Within DFT (r2SCAN), MgSnF4 (space group Cmc21) is found to have a V/N of 14 Å³ per atom. Within r2SCAN+rVV10, Mg2Al2Se4S (space group P-3m1) is found to have a bulk modulus K of 41 GPa.